| formula | system | method | remark | core-level C 1s binding-energy shift (relative to C bonded to 2 H, C and Al in gaseous AlEt3) [eV] | initial-state part of the C 1s shift (relative to C bonded to 2 H, C and Al in gaseous AlEt3) [eV] | final-state (screening) part of the C 1s shift (relative to C bonded to 2 H, C and Al in gaseous AlEt3) [eV] |
|---|---|---|---|---|---|---|
| a-HfO2 with F coverage of 6.7 nm⁻² | C atom (bonded to 2 H, C and Al; C-C 1.54 Å, C-Al 1.96 Å) of intact adsorbed AlEt3, coverage 0.84 per nm² | r2SCAN ΔSCF on r2SCAN+rVV10 geometries | not checked against measurements; one small patch, and a learned potential made the glass; the surface is metastable, as it has a lower form | -0.89 | 0.18 | -1.07 |